Computed values

Q: What does PET-OMAD-S (machine-learned potential) give for TiIrP in F-43m?
A: The E$_{form}$ is -0.90 eV/atom.

Task: estimate the PBEsol on HSE06 bands+SOC result for InBPSb in R3m (uniaxially strained by -1.5% along [0001]) (remark: doubtful).
Answer: longitudinal hole mobility μ$_{h}$ (along the stress, T = 300 K) 400.2 cm2/V·s

Q: What does HSE06 give for ordered ZnS$_{0.25}$Se$_{0.5}$Te$_{0.25}$ in Pmm2 (remark: doubtful)?
A: The directionally averaged hole effective mass (harmonic mean) is 0.443 m_0.

Task: estimate the r²SCAN result for Zr2Co in I4/mcm.
Answer: softest optical mode frequency at q = 0 (negative if unstable) 86.06 1/cm

Q: What does AM05 give for YAlO$_{3}$ in Imma?
A: The theoretical minimum direct band gap is 4.321 eV.

Task: estimate the PBEsol result for K$_{2}$ScSbTe$_{4}$ in P2/m.
Answer: bulk modulus B$_{0}$ 31 GPa

Task: estimate the PBEsol result for Ta$_{4}$GaGe in I422.
Answer: density of states within about 0.4 eV of the Fermi energy 0.577 states/eV per atom and ω$_{max}$(Γ) of the simulation cell 307.5 1/cm

Q: What does HSE06 give for Sc3In2Al2N7 in R-3m (+2% biaxial strain in the (0001) plane, other dimensions held)?
A: The theoretical band gap is 1.79 eV.

Task: estimate the r²SCAN result for LaInSe$_{2}$ in Pmn2$_{1}$.
Answer: theoretical band gap 1.50 eV

Q: What does LDA give for delafossite CuAlO$_{2}$ in R-3m (under biaxial strain of -2% in the (11-20) plane)?
A: The theoretical minimum direct band gap is 2.543 eV.

Task: estimate the r2SCAN+SOC result for MnC4 in Pnnm (on the lattice of MnB4).
Answer: magnetization M 0.33 Bohr magnetons per atom

Q: What does r2SCAN+SOC give for BaPtSn2Si in I4mm?
A: The density of states within about 0.4 eV of the Fermi energy is 0.300 states/eV per atom and the energy of mixing ΔE$_{mix}$ (reference states: BaPtSn$_{3}$ and BaPtSi$_{3}$, both in space group I4mm) is 22.68 meV per atom.

Q: What does r²SCAN give for ordered Ba$_{0.25}$Sr$_{0.25}$Ca$_{0.5}$AuAg in C2/m?
A: The density of states within about 0.4 eV of the Fermi energy is 0.335 states/eV per atom, the ω$_{max}$(Γ) of the simulation cell is 180.9 1/cm and the energy of mixing ΔE$_{mix}$ (reference states: BaCaAu$_{2}$Ag$_{2}$ and SrCaAu$_{2}$Ag$_{2}$, both in space group P-3m1) is 2.860 meV per atom.

Task: estimate the HSE06 result for Ta2Ru in P-3m1.
Answer: density of states within about 0.2 eV of the Fermi energy 0.265 states/eV per atom

Q: What does r²SCAN give for chalcopyrite ZnSiP$_{2}$ in I-42d (under uniaxial strain of -3% in the [110] direction, other dimensions fixed)?
A: The softest optical mode frequency at q = 0 (negative if unstable) is 106.6 1/cm, the orientationally averaged electronic relative permittivity ε$_{r}$,∞ is 9.515 and the n$_{∞}$ (orientational average) is 3.085.
Experiment gives unstrained ZnSiP2 (I-42d) an electronic permittivity of 9.26 (in the basal plane, 300 K, infrared reflectivity) and a refractive index of 3.31 (at 600 nm, in the basal plane, 300 K).

Q: What does vdW-DF2 give for AcSBr in P4/nmm (+1.2% uniaxial strain along [001])?
A: The cell volume per atom is 34.6 Å³/atom.